Simulation summary

monoclinic HfO2, complex formed by Sn substituting for Hf and an O interstitial (Sn_Hf–O_i), charge -1, spin 1/2, about C1 symmetry, nucleus: O with 2 O at 2.04 to 2.31 Å and 3 Hf at 2.10 to 2.34 Å, part of the defect and with the most spin by DFT-HSE06 (remark: this charge is never the stable one) => isotropic ¹⁷O hyperfine coupling a -55.5 MHz, axial ¹⁷O hyperfine coupling b (A∥ = a + 2b) -97.5 MHz, quadrupole coupling eQVzz/h of ¹⁷O -8.83 MHz, field-gradient asymmetry η 0.26, net spin on the atom (in its Voronoi cell) 0.600 electrons, net s spin on the atom (in its PAW sphere) 0.011 electrons
gas-phase dissociative electron attachment e⁻ + SeCl(OtBu) → SeCl⁻ + OtBu by ωB97M-V//ωB97X-D3(BJ) (remark: not checked against measurements) => thermochemical threshold energy at 0 K -0.03 eV
IrAl (Pm-3m), vacancy-mediated migration of Sb, Ir-site substitutional–vacancy pair, vacancy also on the Ir site by RPBE on r²SCAN geometries (remark: not checked against measurements; an upper bound; activation energies built on it missed their lab check) => migration barrier (in all three dimensions) 3.70 eV, top of the highest hop in which the guest moves (above the lowest guest-vacancy pair) 1.13 eV
F-43m AlSb host with silicon incorporated at 3.12% of the aluminum lattice positions (5.4×10²⁰ cm⁻³), neutral impurity under periodic boundary conditions, site-symmetry group -43m, cell constrained to the undoped r2SCAN+rVV10 lattice by DFT-r2SCAN (remark: not checked against measurements) => mean nearest-neighbor distance of Si 2.660 Å, displacement of Si from the lattice site 0.00 Å, mean nearest-neighbor distance of the replaced atom in the undoped host 2.667 Å
regular C-O bond near the interface of SiO2 on 4H-SiC(1-100), 0.4 Å into the amorphous SiO2 from interface 1, total charge 0, reaction: C-O + H2O → C-OH + H-O by RPBE + transition-state theory with a kT/h prefactor (remark: one path at one site in one model; may include a change elsewhere in the stack; the products have a lower arrangement; not checked against measurements) => log10 of the zero-point-corrected reverse rate per second (at 125 °C) -3.5, log10 of the zero-point-corrected reverse rate per second (at 400 °C) 3.4
bimolecular gas-phase insertion step SiF2 + SiH2I2 → SiHF2SiHI2 by PBE0-D3(BJ)//ωB97X-D3(BJ) => reaction enthalpy at 298 K -141.3 kJ/mol
fluorinated rutile SnO2(110), with 9.3 F per nm², reaction Sn* + 4 F* + 2 NH3(g) → Sn vacancy + SnF2(NH2)2(g) + 2 HF(g) at a top Sn atom (originally bonded to 5 O and 1 F), 1.29 nm² cell by r²SCAN+rVV10 (remark: this method missed its lab check on which materials etch; sensitive to the slab's thickness) => overall reaction energy per atom removed 6.76 eV
a single Zn adatom on monolayer 1T-PtS2 by rev-vdW-DF2 (remark: the same calculation in r2SCAN+rVV10 missed its lab check on barriers) => hopping diffusion barrier in the easiest direction 0.039 eV
the aqueous cleavage of the Sc-N bond of Sc(OH)F(H2O)-NHSc(OH)2(H2O) (a cluster model of ScN) by HF with H3O⁺, 3 further explicit waters, etchant at 1 mol/L, its parts already together, a path on which the metal first binds the new group by PBE0-D3(BJ)/SMD//B3LYP-D4 (remark: this method missed its lab check; the change with temperature is unreliable; the metal has fewer neighbors than in many solids, so may react far more easily than its film; the metal may hold too few waters; ωB97M-V's barriers on metals are below measured ones; forms with a further bridge, which can be much lower, were left out) => log10 of the Eyring rate per bond in s⁻¹ (80 °C, 1 mol/L of preassociated etchant) 5.7
one Pt atom on free-standing monolayer 1H-MoS2 with Re in place of one Mo by rev-vdW-DF2 on r²SCAN+rVV10 geometries (remark: not checked against measurements; the top is a crossing of two electronic states; a lower state that displaces an atom of the sheet isn't counted) => barrier to pass through the sheet from its deepest site 3.87 eV
H at an interstitial site in amorphous In-Ga-Zn oxide (In:Ga:Zn = 4:1:1 at. ratio) by DD-PBE0 (remark: a learned potential made the glass; not checked against measurements; some of its traps are shallow in r2SCAN, and may ionise in a larger cell) => standard deviation over sites of the transition level (+1/-1) 0.22 eV, standard deviation over sites of the transition level (+1/-1, after any downhill hop at each charge) 0.22 eV
am-Ga2O3, O atom (bonded to 3 Ga; 3.06 Å from the defect) at an O vacancy (charge 0; the missing O was bonded to 3 Ga; nearest metals Ga at 1.5 Å, Ga at 1.6 Å, Ga at 2.1 Å, Ga at 3.2 Å and Ga at 3.4 Å) by DFT-r2SCAN (remark: not checked against measurements; a learned potential made the glass; with the core hole its sign may differ) => initial-state O 1s binding-energy shift (relative to its element's mean in the defect-free film) -0.07 eV, initial-state O 1s binding-energy shift (relative to the same atom without the defect) -0.24 eV
bare β-Si3N4(0001), Cl atom (bonded to Si of the surface; one of 2 alike) of reacted Si2Cl6 (split into Cl4Si2 (on N and Si) and 2 × Cl (on Si)), coverage 0.67 per nm² by HSE06 ΔSCF on r²SCAN+rVV10 geometries (remark: not checked against measurements; the surface is metastable, as it has a lower form; other products may be lower) => core-level Cl 2p3/2 binding-energy shift (relative to Cl bonded to Si in gaseous Si2Cl6) -1.67 eV
TaF5/Al-terminated Al3Ta(110) with an F precoverage of 15.1 nm⁻², slab cell with a surface area of 1.4 nm² by rev-vdW-DF2 (remark: the surface itself rearranges; the layer rearranges into a lower form than its reference; an adsorbed state may be short-lived; the layer has a lower arrangement that the search missed; the search may have missed a lower arrangement of the layer; may include a further rebuilding of the surface) => net Bader charge on the adsorbate 0.00 e, work function change on adsorption -0.08 eV, highest harmonic wavenumber of the adsorbate 711 cm-1
bare Si0.5Ge0.5(100), with buckled dimers (p(2×2)), one impact of a neutral 35 eV Ar atom, incident along the normal, on a line that passes 0.80 Å from Ge at the top and 1.81 Å from Ge 1.5 Å below the top, slab at 0 K, depths below the host's highest atom, negative above it by r²SCAN molecular dynamics (remark: one trajectory, not a mean) => kinetic energy of the projectile (at 29.5 fs) 13.00 eV, kinetic energy of the projectile (at 37.5 fs) 14.77 eV, kinetic energy of the projectile (at 60.6 fs) 12.57 eV, kinetic energy of the projectile (at 102.7 fs) 3.35 eV, kinetic energy of the projectile (at 135.7 fs) 3.49 eV, kinetic energy of the projectile (at 182.9 fs) 3.65 eV
Mg3CdTe4 (P-43m), Li interstitial (Li_i), ordered compound, μi set to the pure elements by DFT-HSE06 (remark: a lower state may be missing; not checked against measurements) => formation energy with Fermi level in mid gap -0.96 eV, most stable charge with Fermi level in mid gap 1 e, formation energy with Fermi level at valence band top (charge +1) -2.33 eV
Si(111) with each topmost Si atom capped by a single OH group, band of the rock of CH3 bonded to Si (mixed with the antisymmetric Si-C stretch of CH3 bonded to Si; the 2nd highest in wavenumber of 3 such; 2 modes per cell) at the reacting site after the step O-H* + SiMe3(NMe2) → O-SiMe3* + HNMe2, 1.2 nm² per periodic cell by r²SCAN+rVV10 (remark: an idealized termination; the product may have lower forms) => harmonic wavenumber (intensity-weighted mean) 760 cm-1, harmonic wavenumber with D in place of H 623 cm-1
diffusive transport of bismuth along the Cu(111)/TiN(111) coincidence interface (TiN terminated by Ti), coincidence-site match of 4:3 surface cells, θ = 30°, TiN strain -2.4%, -2.4% by RPBE (remark: the same calculation in r2SCAN missed its lab check; an idealized interface) => energy of the substitutional Bi above the most stable state of Bi there 0.00 eV, energy of the pair of substitutional Bi and a vacancy on Cu sites above the most stable state of Bi there 0.16 eV
amorphous 5:1:6 indium-gallium-zinc oxide, O atom (bonded to 1 In, 1 Ga and 2 Zn; 3.52 Å from the defect) at an O vacancy holding two H (charge +2; as one H on metal and a hydroxyl; the missing O was bonded to 4 Zn; nearest metals Zn at 1.9 Å, Zn at 1.9 Å, Zn at 2.0 Å, Zn at 2.0 Å and Ga at 3.6 Å) by LAK on r²SCAN geometries (remark: such values missed their lab check; a learned potential made the glass) => quadrupole coupling C_Q of ¹⁷O 2.68 MHz
wurtzite-type AlN with calcium substituted on 8.33% and zirconium on 8.33% of the cation sites, (0001) film under -2% biaxial strain, one quasirandom Al40Ca4Zr4N48 supercell, lowest of the unconstrained polarization-reversal paths found, 48 f.u. reversed by DFT-r2SCAN (remark: not checked against measurements) => switching barrier 76.3 meV per formula unit
the aqueous conversion of [VF4(OH)(H2O)]⁻ (octahedral, doublet) to [VF4(OH)]⁻ (trigonal bipyramidal, doublet), balanced by liquid water by LC-ωPBE-D3(BJ)/SMD//B3LYP-D4 with no outer waters (remark: not checked against measurements) => standard Gibbs energy change at 25 °C -4.6 kJ/mol
gaseous PF5, name: phosphorus pentafluoride by binary-encounter-Bethe (BEB) theory on G0W0 levels//ωB97X-D3(BJ) (remark: not checked against measurements) => total electron-impact ionization cross section at 500 eV 4.94 Å², total electron-impact ionization cross section at 1000 eV 3.17 Å²
gaseous MoH(OSi(CH3)(OSiH3)2)Cp2 by ωB97X-D3(BJ) => dipole moment 4.20 D
SiO2/GaN(1-100) interface, Si atom (bonded to 3 O at 1.59 to 1.71 Å and 1 N at 1.73 Å; 3.1 Å from the defect's centre; 0.9 Å into the amorphous SiO2 from the interface) at a Ga dangling bond (backed by three N) with added H (charge +2; 0.3 Å into the amorphous SiO2 from the interface) in a stack by DFT-HSE06 (remark: one small model of the interface; the passivant doesn't stay bonded at the defect; a bond of the stack has broken; the defect has rebonded away from its first site) => intrinsic-atomic-orbital (IAO) charge of Si (ground state) 1.74 e
bare rhodium (111) substrate, band of the rock of CH3 bonded to O (2 modes per cell) at the reacting site before the step OMe* + H* → MeOH (earlier: MeOH dissociates at a bond to H), 1.0 nm² per periodic cell by DFT-PBEsol (remark: not checked against measurements) => infrared intensity (per cell, field normal to the surface) 0.0 km/mol
shorted metal-ferroelectric-metal structure of Pca2_1 Hf0.5Zr0.5O2(001) with Mo(110) as top and bottom electrodes, 8 cation planes thick, ordered alloy, bcc Mo strained to fit the film, abrupt single-domain model, polarization counted from cubic fluorite, with 1 O added for each outermost cation at its top interface, at the bottom electrode by r²SCAN+rVV10 (remark: this method missed its lab check; includes any change in the interface's bonding) => change in the electron barrier on polarization switching (pointing away from the electrode minus toward it) 0.09 eV, effective screening length 0.008 Å
rutile-type TiO2 incorporating 3 B on the Ti sublattice and 1 B in the interstices per 12 formula units, minimum-energy configuration among those examined, symmetry P1, at zero applied stress by HSE06 on r²SCAN+rVV10 geometries (remark: not checked against measurements; the rutile cell is partly reconstructed; the rutile cell can't hold a distortion that may lower it) => computed band gap 3.97 eV
SiH3CH3* → CH3* + SiH3* on Cl-precovered (8.5 nm⁻²) Co/Si-terminated CoSi(100), slab cell with a surface area of 1.17 nm² by r²SCAN+rVV10//rev-vdW-DF2 (remark: the same calculation in rev-vdW-DF2 missed its lab check on clean surfaces' barriers; the saddle has no imaginary mode on a rigid slab; the layer rearranges into a higher form than its reference, and a lower one may exist; the slab's lower magnetic state isn't used; it binds differently on the clean surface; the clean surface's value is doubtful) => energy of the transition state less that on the clean surface, both relative to the gas 2.85 eV
alpha-Al2O3, complex formed by N substituting for O and Zn substituting for Al (NO–ZnAl), charge -1, spin 1/2, about C1 symmetry, nucleus: Al with 5 O at 1.89 to 1.95 Å and 1 N at 1.94 Å, 1.94 Å from the atom with the most spin by DFT-HSE06 (remark: the isotropic part lacks core polarization) => principal ²⁷Al hyperfine value (smallest in size) -15.2 MHz, principal ²⁷Al hyperfine value (middle in size) -18.7 MHz, principal ²⁷Al hyperfine value (largest in size) -18.8 MHz
hexagonal La2O3 (P-3m1), vanadium substituting for La, total magnetic moment 1 μB for q = +3 and 0 μB for q = +2 by DFT-HSE06 => mass-weighted displacement ΔQ between the charge states (+3/+2) 3.66 amu^½ Å, largest displacement of an atom between the charge states (+3/+2) 0.25 Å
elementary step Ta(CH3)3(NH3)Cl2* → Ta(CH3)3(NH2)Cl2* + H* on the N-terminated (10-11) surface of ε-phase TaN by optB88-vdW//rev-vdW-DF2 (remark: this method puts whole depositions too far uphill; a bond is so stretched that an adsorbate may be little more than its pieces; a pose with a barely broken bond is lower) => reaction energy (each species adsorbed separately) -0.55 eV
bare molybdenum (110) substrate, band of the Mo-O stretch of O bonded to C and three Mo (the higher in wavenumber of 2 such; one mode per cell) at the reacting site before the step OMe* → O* + CH3* (earlier: OMe is adsorbed alone), 1.1 nm² per periodic cell by r²SCAN+rVV10 => mean length of the stretching bonds 2.132 Å, Cartesian force constant between the bond's two atoms (along the bond) 7.9 eV/Å², share of the named motion in the band 79 %